{"compound": "corundum (Al₂O₃)", "system": "(Si_Al + Zr_Al) complex, charge +1, spin 1/2, about C1 symmetry, nucleus: Al with 6 O at 1.84 to 1.98 Å, 3.57 Å from the atom with the most spin", "method": "PBEsol on HSE06 geometries", "remark": "this charge is never the stable one; the isotropic part lacks core polarization", "²⁷Al isotropic hyperfine coupling constant [MHz]": 14.3, "²⁷Al dipolar hyperfine coupling b (A_∥ = a_iso + 2b) [MHz]": 0.80}
{"compound": "w-AlN", "system": "Ir_Al, charge +1, spin 1/2, about C1 symmetry, nucleus: Al with 4 N at 1.87 to 1.92 Å, 3.17 Å from the atom with the most spin", "method": "PBEsol on HSE06 geometries", "remark": "the isotropic part lacks core polarization", "²⁷Al isotropic hyperfine coupling constant [MHz]": 23.7, "²⁷Al dipolar hyperfine coupling b (A_∥ = a_iso + 2b) [MHz]": 1.43}